- freestanding Hf₀.₅Zr₀.₅O₂ membrane with (011) faces and 8 cation layers, derived from the polar oIII polymorph (Pca2_1), polar axis along c, alternating Hf and Zr planes, 2 OH⁻ adsorbed on the positive surface and 2 H⁺ on the negative surface per 37 Å² cell: one-shot HSE06 on r²SCAN+rVV10 orbitals and geometries (remark: not checked against measurements; the bare film is only metastable; it may have no barrier to the lower form; sensitive to the arrangement of H; only metastable) ionization energy shift with respect to the bare film (referenced to the bulk band edge, average of both faces) -0.56 eV